First-principles data

DFT-PBEsol gives In2BiSbS4 (C2/m, No. 12) a lattice parameter a of 13.87 Å, a b-axis lattice constant of 4.033 Å, a lattice parameter c of 6.983 Å, a D_calc of 5.937 g cm⁻³, a ⟨dNN⟩ of 2.835 Å and a β (conventional cell) of 99.62 °.
rev-vdW-DF2 predicts that a sheet of GeSb2STe3 (two layers, parallel, Te over Te) has a lattice parameter a of 4.151 Å, a ⟨dNN⟩ of 2.909 Å, a height difference Δz between the highest and lowest atoms of 25.17 Å and a center-to-center interlayer distance of 14.52 Å.
PBE+D3(BJ) gives a nanosheet of BiSbSeTe2 (two layers, parallel, Te over Te) a lattice parameter a of 4.212 Å, a ⟨dNN⟩ of 3.009 Å, a height difference Δz between the highest and lowest atoms of 18.12 Å and a center-to-center interlayer distance of 10.93 Å.
DFT-PBEsol predicts that Si3GeSn2 (Cm, No. 8) has a lattice parameter a of 13.70 Å, a b-axis lattice constant of 4.070 Å, a lattice parameter c of 5.850 Å, a D_calc of 4.436 g cm⁻³, a ⟨dNN⟩ of 2.447 Å and a β (conventional cell) of 115.2 °.
PBE+D3(BJ) predicts that a nanosheet of Ce2TeI2 has a lattice parameter a of 4.353 Å, a ⟨dNN⟩ of 3.148 Å and a height difference Δz between the highest and lowest atoms of 7.665 Å.
PBE+D3(BJ) gives a nanosheet of Bi2SeTe2 (two layers, turned 180°, Te over Te) a lattice parameter a of 4.261 Å, a ⟨dNN⟩ of 3.049 Å, a height difference Δz between the highest and lowest atoms of 18.35 Å and a center-to-center interlayer distance of 11.07 Å.
DFT-PBE predicts that Ga2AlBP4 (Pm, No. 6) has a lattice parameter a of 6.152 Å, a b-axis lattice constant of 3.697 Å, a lattice parameter c of 6.468 Å, a D_calc of 3.399 g cm⁻³, a ⟨dNN⟩ of 2.188 Å and a β (conventional cell) of 90.17 °.
rev-vdW-DF2 predicts that a sheet of B2CTe (two layers, turned 180°, B over Te) has a lattice parameter a of 3.073 Å, a ⟨dNN⟩ of 1.795 Å, a height difference Δz between the highest and lowest atoms of 9.257 Å and a center-to-center interlayer distance of 6.185 Å.